Simulation summary

Crystal  System  Functional  Remark  Result
initially clean Ru(10-10) after adsorption of 2.2 H atoms per nm²  0.92 nm² slab cell  r2SCAN+rVV10  its electronic state is in doubt; r2SCAN+rVV10's magnetism here may be an artefact  mean Bader charge (added H bonded to 2 Ru) -0.27 e; mean H-Ru bond length (added H bonded to 2 Ru) 1.807 Å
initially clean Nb(110) after adsorption of 9.8 N atoms per nm²  0.92 nm² slab cell  r2SCAN+rVV10  a rebuilt layer, which a real surface needn't reach  mean Bader charge (added N bonded to 6 Nb, with at least one of those over 0.6 Å above it) -1.74 e; mean N-Nb bond length (added N bonded to 6 Nb, with at least one of those over 0.6 Å above it) 2.162 Å
originally bare a-Al<sub>2</sub>O<sub>3</sub> slab with 5.4 S atoms/nm² substituted on O sites  1.11 nm² slab cell  r2SCAN+rVV10  a rebuilt layer, which a real surface needn't reach; one patch of a glass that a learned potential made  mean Bader charge (added S bonded to 2 Al) -1.54 e; mean S-Al bond length (added S bonded to 2 Al) 2.187 Å
a rearranged form of fluorinated wurtzite ZnO(10-10), with F, after adsorbing 1.5 HF per nm²  1.34 nm² cell  r2SCAN+rVV10  a rebuilt layer, which a real surface needn't reach  mean Bader charge (added F bonded to 3 Zn, with at least one of those over 0.6 Å above it) -0.76 e; mean F-Zn bond length (added F bonded to 3 Zn, with at least one of those over 0.6 Å above it) 2.059 Å